Crystal  System  Functional  Remark  Result
slab model of the orthorhombic Pca21 HfO₂ (001) surface (free-standing, 6 cation layers)  polar axis c, with 2 H2O taken up on each face per 26 Å² cell, faces named by its polarization as cut  HSE06 on r2SCAN+rVV10 geometries  not checked against measurements; the film left that phase as it relaxed, and what it became depends on the search; sensitive to the arrangement of H; the k-mesh can miss a band edge  IP of the P+ surface 7.83 eV; IP on the negative side of the polarization 7.82 eV; E_ea (positively polarised face) 2.06 eV; electron affinity (EA) on the face with negative polarisation charge 2.05 eV; computed energy gap (counting any surface states) 5.77 eV
slab model of the orthorhombic Pca21 ZrO₂ (010) surface (free-standing, 4 cation layers)  polar axis c, in-plane lattice relaxed, with areas as cut, bare  r2SCAN+rVV10  the same calculation in HSE06 missed its lab check; the k-mesh can miss a band edge  IE from the bulk valence band edge (two-face mean) 7.80 eV
free-standing Hf₀.₅Zr₀.₅O₂ slab (parent phase: tetragonal P42/nmc, orientation: (001), cation layers: 6)  indexed on a 3.6 × 3.6 × 5.2 Å cell, Hf and Zr in alternate planes, with 2 HF taken up on each face per 26 Å² cell  one-shot HSE06 on r2SCAN+rVV10 orbitals and geometries  not checked against measurements; it may have no barrier to the lower form; sensitive to the arrangement of H; only metastable; the k-mesh can miss a band edge  E_vac − E_VBM averaged over both surfaces 8.43 eV; electron affinity averaged over both surfaces 2.57 eV; computed energy gap (counting any surface states) 5.86 eV